Calculated properties

[optB86b-vdW] HgPb₅Te₆ (C2/m), V_{Te} (q = 0) center (site 1 of 2), 36-atom cell, from the pure elements (remark: doubtful: it includes the strain energy of another functional's geometry): formation energy = 0.75 eV
[HSE06+D3(BJ)] La₂GeI₂ (P-3m1), isolated sheet, 1 layer: computed band gap = 0.76 eV